indium gallium zinc oxide (InGaZnO4) [#10], nearest-neighbor Hf_In–Hf_In pair, Ga/Zn row ordering, q = +2, In site with 6 In–O bonds of 2.17–2.23 Å / r²SCAN (remark: such values missed their lab check, which had only other elements) / initial-state Zn 2p binding-energy shift from the perfect crystal (mean over 2 atoms 3.1 Å from the defect's centre): 0.61 eV / initial-state Ga 2p binding-energy shift from the perfect crystal (mean over 2 atoms 6.0 Å from the defect's centre): 0.71 eV
amorphous SiO2 with 4.1 OH per 100 Å² of surface, MoCl5 adsorbed on a full inhibitor layer of ethanol (bound by EtOH + OH* → C2H5O* + H2O; 3.4 per nm²), less one molecule per cell,, 1.45 nm² periodic slab model / r2SCAN+rVV10 (remark: not checked against measurements; one patch of a glass that a learned potential made; the slab has a lower form) / molecular adsorption energy (negative if bound): -1.08 eV